Computed values

Crystal & Symmetry & Functional & Minimum zinc–fluorine bond distance d_min [Å] & Minimum cesium–fluorine bond distance d_min [Å] \\
\hline
ZnCs6F8 & #148 & r2SCAN meta-GGA & 2.08 & 2.84 \\